First-principles data

Task: estimate the r2SCAN meta-GGA result for an O atom (bonded to 1 In and 2 Ga; 3.69 Å from the defect) at an O vacancy (charge +2; the missing O was bonded to 2 In and 2 Ga; nearest metals Ga at 2.3 Å, In at 2.4 Å, Ga at 2.4 Å, In at 2.4 Å and Ga at 3.3 Å) in amorphous InGaO_x (In/Ga = 1/2) (remark: not checked against measurements; a learned potential made the glass; without the cell's charged background, about 0.2 eV higher per unit of positive charge; with the core hole its sign may differ).
Answer: initial-state ΔBE(O 1s) vs. the O mean in the defect-free film 0.21 eV and initial-state O 1s core-level binding energy shift relative to the same atom in the defect-free structure 0.12 eV

Task: estimate the r2SCAN meta-GGA result for an O atom (bonded to 2 In and 2 Zn; 3.29 Å from the defect) at interstitial H (charge +1; as a hydroxyl; nearest metals In at 2.5 Å, In at 2.7 Å, In at 2.8 Å, Zn at 2.9 Å and Zn at 3.1 Å) in a-In–Ga–Zn–O with cation ratio In:Ga:Zn = 2:1:3 (remark: not checked against measurements; a learned potential made the glass; without the cell's charged background, about 0.2 eV higher per unit of positive charge; with the core hole its sign may differ).
Answer: initial-state ΔBE(O 1s) vs. the O mean in the defect-free film 0.24 eV and initial-state O 1s core-level binding energy shift relative to the same atom in the defect-free structure 0.11 eV

Task: estimate the r2SCAN meta-GGA result for an O atom (bonded to 2 In and 2 Zn; to 2 In and 1 Zn without the defect; 3.20 Å from the defect) at interstitial H (charge -1; as a hydroxyl; nearest metals Zn at 2.5 Å, Zn at 2.6 Å, Zn at 2.7 Å, Zn at 2.8 Å and Zn at 2.9 Å) in amorphous InZnO_x (In/Zn = 1/2) (remark: not checked against measurements; a learned potential made the glass; it may ionize in a larger cell; metals trap two of the electrons, and in HSE06 such forms are almost never as stable as charge +1; includes a lasting rearrangement of the glass; without the cell's charged background, about 0.2 eV higher per unit of positive charge; with the core hole its sign may differ).
Answer: initial-state ΔBE(O 1s) vs. the O mean in the defect-free film 0.51 eV and initial-state O 1s core-level binding energy shift relative to the same atom in the defect-free structure 0.49 eV

Q: What does r2SCAN meta-GGA give for an O atom (bonded to 2 Ga and 1 Zn; 2.20 Å from the defect) at an O vacancy holding one H (charge +1; as H on metal; the missing O was bonded to 2 Ga and 1 Zn; nearest metals Ga at 1.9 Å, Zn at 2.0 Å, Ga at 2.5 Å, Ga at 2.5 Å and Zn at 3.5 Å) in amorphous GaZnO_x (Ga/Zn = 2/1) (remark: not checked against measurements; a learned potential made the glass; includes a lasting rearrangement of the glass; without the cell's charged background, about 0.2 eV higher per unit of positive charge; with the core hole its sign may differ)?
A: The initial-state ΔBE(O 1s) vs. the O mean in the defect-free film is 0.23 eV and the initial-state O 1s core-level binding energy shift relative to the same atom in the defect-free structure is 0.86 eV.

Task: estimate the r2SCAN meta-GGA result for an O atom (bonded to 1 Ga and 2 Zn; 1.94 Å from the defect) at interstitial H (charge -1; as a hydroxyl; nearest metals Ga at 2.3 Å, Ga at 2.3 Å, Zn at 2.8 Å, Zn at 3.0 Å and In at 3.0 Å) in amorphous In-Ga-Zn oxide (In:Ga:Zn = 1:2:1) (remark: not checked against measurements; a learned potential made the glass; metals trap two of the electrons, and in HSE06 such forms are almost never as stable as charge +1; includes a lasting rearrangement of the glass; without the cell's charged background, about 0.2 eV higher per unit of positive charge; with the core hole its sign may differ).
Answer: initial-state ΔBE(O 1s) vs. the O mean in the defect-free film -0.52 eV and initial-state O 1s core-level binding energy shift relative to the same atom in the defect-free structure -0.28 eV

Task: estimate the r2SCAN meta-GGA result for an O atom (bonded to 3 Ga; 3.57 Å from the defect) at interstitial H (charge -1; as a hydroxyl; nearest metals Ga at 2.5 Å, Zn at 2.5 Å, Ga at 2.6 Å, Ga at 2.7 Å and Ga at 2.9 Å) in amorphous GaZnO_x (Ga/Zn = 5/1) (remark: not checked against measurements; a learned potential made the glass; metals trap two of the electrons; without the cell's charged background, about 0.2 eV higher per unit of positive charge; with the core hole its sign may differ).
Answer: initial-state ΔBE(O 1s) vs. the O mean in the defect-free film 0.32 eV and initial-state O 1s core-level binding energy shift relative to the same atom in the defect-free structure -0.06 eV

Task: estimate the r2SCAN meta-GGA result for an O atom (bonded to 2 In and 2 Zn; 2.72 Å from the defect) (the higher in shift of 2 such) at an O vacancy holding two H (charge 0; as two H on metals; the missing O was bonded to 3 In and 1 Zn; nearest metals Zn at 2.3 Å, In at 2.3 Å, In at 2.4 Å, In at 2.5 Å and In at 3.0 Å) in a-In–Ga–Zn–O with cation ratio In:Ga:Zn = 1:3:6 (remark: not checked against measurements; a learned potential made the glass; with the core hole its sign may differ).
Answer: initial-state ΔBE(O 1s) vs. the O mean in the defect-free film 0.29 eV and initial-state O 1s core-level binding energy shift relative to the same atom in the defect-free structure 0.08 eV

Task: estimate the r2SCAN meta-GGA result for an O atom (bonded to 3 In, 1 Ga and 1 Zn; 3.91 Å from the defect) at an O vacancy (charge +2; the missing O was bonded to 2 Ga and 1 Zn; nearest metals Zn at 2.1 Å, Ga at 2.4 Å, Zn at 2.9 Å, Ga at 2.9 Å and In at 3.1 Å) in amorphous InGaZnO₄ (remark: not checked against measurements; a learned potential made the glass; without the cell's charged background, about 0.2 eV higher per unit of positive charge; with the core hole its sign may differ).
Answer: initial-state ΔBE(O 1s) vs. the O mean in the defect-free film 0.30 eV and initial-state O 1s core-level binding energy shift relative to the same atom in the defect-free structure 0.21 eV

Task: estimate the r2SCAN meta-GGA result for an O atom (bonded to 1 In and 3 Zn; 3.15 Å from the defect) at interstitial H (charge -1; as a hydroxyl; nearest metals Zn at 2.3 Å, Zn at 2.5 Å, Zn at 2.5 Å, Zn at 2.5 Å and In at 2.8 Å) in amorphous InZnO_x (In/Zn = 1/5) (remark: not checked against measurements; a learned potential made the glass; it may ionize in a larger cell; metals trap two of the electrons, and in HSE06 such forms are almost never as stable as charge +1; includes a lasting rearrangement of the glass; without the cell's charged background, about 0.2 eV higher per unit of positive charge; with the core hole its sign may differ).
Answer: initial-state ΔBE(O 1s) vs. the O mean in the defect-free film -0.06 eV and initial-state O 1s core-level binding energy shift relative to the same atom in the defect-free structure -0.58 eV

Q: What does r2SCAN meta-GGA give for an O atom (bonded to 1 In and 2 Ga; 2.39 Å from the defect) at interstitial H (charge -1; as a hydroxyl; nearest metals Ga at 2.6 Å, Ga at 2.6 Å, Ga at 2.7 Å, Ga at 2.8 Å and Ga at 3.0 Å) in amorphous In-Ga oxide (In:Ga = 1:5) (remark: not checked against measurements; a learned potential made the glass; metals trap two of the electrons, and in HSE06 such forms are almost never as stable as charge +1; includes a lasting rearrangement of the glass; without the cell's charged background, about 0.2 eV higher per unit of positive charge; with the core hole its sign may differ)?
A: The initial-state ΔBE(O 1s) vs. the O mean in the defect-free film is -0.24 eV and the initial-state O 1s core-level binding energy shift relative to the same atom in the defect-free structure is 0.11 eV.

Task: estimate the r2SCAN meta-GGA result for an O atom (bonded to 2 In and 1 Ga; 3.50 Å from the defect) at an O vacancy holding one H (charge -1; as H on metal; the missing O was bonded to 1 In and 2 Ga; nearest metals Ga at 1.7 Å, In at 1.8 Å, Ga at 2.1 Å, Ga at 3.0 Å and Ga at 3.5 Å) in amorphous In-Ga-Zn oxide (In:Ga:Zn = 2:3:1) (remark: not checked against measurements; a learned potential made the glass; the structure isn't a minimum in HSE06; metals trap two of the electrons, and in HSE06 such forms are almost never as stable as charge +1; includes a lasting rearrangement of the glass; without the cell's charged background, about 0.2 eV higher per unit of positive charge; with the core hole its sign may differ).
Answer: initial-state ΔBE(O 1s) vs. the O mean in the defect-free film -0.12 eV and initial-state O 1s core-level binding energy shift relative to the same atom in the defect-free structure -0.20 eV

Q: What does r2SCAN meta-GGA give for an O atom (bonded to 3 In and 1 Zn; 3.66 Å from the defect) at interstitial H (charge +1; as a hydroxyl; nearest metals In at 2.5 Å, Ga at 2.5 Å, In at 2.6 Å, In at 2.7 Å and Zn at 2.8 Å) in a-In–Ga–Zn–O with cation ratio In:Ga:Zn = 3:1:2 (remark: not checked against measurements; a learned potential made the glass; without the cell's charged background, about 0.2 eV higher per unit of positive charge; with the core hole its sign may differ)?
A: The initial-state ΔBE(O 1s) vs. the O mean in the defect-free film is -0.25 eV and the initial-state O 1s core-level binding energy shift relative to the same atom in the defect-free structure is 0.04 eV.